First-principles data

Task: estimate the SevenNet-l3i5 (machine-learned potential) result for the (100) surface plane of TiIrCoGe (I-4m2) (3.8 Å thick).
Answer: E_surf 1.63 J m-2

Task: estimate the SOGGA result for neutral antisite Ni on the Ga sublattice (NiGa) (11-fold site) in MgNi6Ga8 (R-3) (30-atom supercell).
Answer: density of states within about 0.4 eV of the Fermi energy 0.453 states/eV per atom

Task: estimate the GGA-PBEsol result for the (001) surface plane of TiVO4 (C2/m) (6.2 Å thick).
Answer: computed VBM–CBM gap 0.00 eV

Task: estimate the vdW-DF3-opt2 result for a (110) slab of MgYPdAu (approx. thickness 12 Å, Cu instead of the outermost Au).
Answer: E_vac − EF 3.52 eV

Task: estimate the GGA-PBEsol result for rutile iridium dioxide.
Answer: a-axis lattice constant 4.485 Å, c-axis length 3.165 Å, mass density 11.70 g cm⁻³, nearest-neighbor distance averaged over all atoms 1.959 Å and minimum nearest-neighbour distance 1.959 Å
Measurements on IrO2 (P42/mnm) find a = 4.49, c = 3.14 Å (rutile) and a density of 11.7 g/cm³.

Task: estimate the HISS result for a sheet of ScInS3 (Cmc21) (2 layers).
Answer: E_vac − E_CBM 4.06 eV

Task: estimate the GGA-PBEsol result for the (100) surface plane of MgNiIn (Pnma) (12.8 Å thick).
Answer: computed VBM–CBM gap 0.00 eV

Task: estimate the GGA-PBEsol result for the (100) surface plane of ST12 germanium (hydrogen-terminated film, 11.9 Å thick).
Answer: E_vac − E_CBM 3.98 eV

Q: What does r2SCAN+D3(BJ)-ATM give for substitutional Na on the Zn site (NaZn) (site 2 of 8) in zinc(II) sulfide (P3m1) (1 out of 24)?
A: The ΔE_sub is 1.35 eV.

Task: estimate the GGA-PBEsol result for La3AgAl3Ge2 (P-62m) (remark: without LO-TO splitting).
Answer: maximum zone-center phonon frequency (no LO-TO splitting) 258 1/cm

Q: What does r2SCAN+SOC give for Zr3Pd2In (P4/mmm)?
A: The density of states within about 0.4 eV of the Fermi energy is 0.862 states/eV per atom.

Q: What does rVV10 give for an atomically thin sheet of Pt3SeS5 (Cm) (1-layer)?
A: The formation energy from the elements is -0.33 eV per atom.

Q: What does DFT-LDA give for the (010) surface plane of cadmium metastannate (P21/m) (6.5 Å thick)?
A: The E_vac − E_CBM is 5.34 eV.

Q: What does r2SCAN+SOC give for Nb2IrAl3 (P63/mmc)?
A: The atomic volume is 15.4 Å3/atom.

Task: estimate the r2SCAN+D3(BJ)+SOC result for substitutional As on the Se site (AsSe) (site 1 of 3) in TaSn3S4Se4 (Pm) (1 out of 8).
Answer: density of states within about 0.4 eV of the Fermi energy 0.155 states/eV per atom

Q: What does GGA-PBEsol give for the neutral Ti vacancy (VTi) (6-fold site) in Ti10PdSb5 (C2) (32-atom host supercell, chemical potentials taken from the elemental phases)?
A: The formation enthalpy is 1.93 eV.